First-principles data

Q: What does r²SCAN give for tetragonal CsMgP (P4/nmm)?
A: The mass density is 3.562 g/cm3, the average nearest-neighbor distance is 2.960 Å, the lattice parameter along the a axis is 4.514 Å, the lattice parameter c is 8.612 Å and the average of the 13 shortest interatomic distances from the Cs site is 3.851 Å.

Task: estimate the r²SCAN result for Ba2AgCu2 (R-3m).
Answer: mass density 5.072 g/cm3, average nearest-neighbor distance 2.801 Å, lattice parameter along the a axis 4.479 Å, lattice parameter c 28.81 Å and average of the 6 shortest interatomic distances from the Ag site 2.628 Å

Task: estimate the r²SCAN result for trigonal LaZrNi2Ge2 (P-3m1).
Answer: mass density 7.418 g/cm3, average nearest-neighbor distance 2.610 Å, lattice parameter along the a axis 4.188 Å, lattice parameter c 7.260 Å and average of the 12 shortest interatomic distances from the Zr site 2.798 Å

Q: What does r²SCAN give for Pt2Au (P-3m1)?
A: The mass density is 20.36 g/cm3, the average nearest-neighbor distance is 2.804 Å, the lattice parameter along the a axis is 2.805 Å, the lattice parameter c is 7.026 Å and the average of the 12 shortest interatomic distances from the Au site is 2.837 Å.

Task: estimate the r²SCAN result for orthorhombic SrPdZn2In (Imm2).
Answer: mass density 6.693 g/cm3, average nearest-neighbor distance 2.743 Å, lattice parameter along the a axis 4.359 Å, lattice parameter b 4.389 Å, lattice parameter c 11.40 Å and average of the 5 shortest interatomic distances from the Pd site 2.636 Å

Task: estimate the r²SCAN result for orthorhombic MnLi5 (Cmmm) (remark: not the ground state).
Answer: mass density 1.300 g/cm3, average nearest-neighbor distance 2.946 Å, lattice parameter along the a axis 4.061 Å, lattice parameter b 13.18 Å, lattice parameter c 4.279 Å and average of the 12 shortest interatomic distances from the Li site 3.008 Å

Task: estimate the r²SCAN result for tetragonal Y2AsBi (P4/nmm).
Answer: mass density 5.947 g/cm3, average nearest-neighbor distance 2.828 Å, lattice parameter along the a axis 5.041 Å, lattice parameter c 10.15 Å and average of the 5 shortest interatomic distances from the As site 2.749 Å

Q: What does r²SCAN give for tetragonal RuCd2 (P4/mmm)?
A: The mass density is 8.543 g/cm3, the average nearest-neighbor distance is 2.753 Å, the lattice parameter along the a axis is 4.702 Å, the lattice parameter c is 2.865 Å and the average of the 10 shortest interatomic distances from the Cd site is 3.004 Å.